Computed values

| formula | symmetry | functional | mean atomic volume [Å3/atom] |
|---|---|---|---|
| InAlO3 | I4/mcm | DFT (r2SCAN) | 9.9 |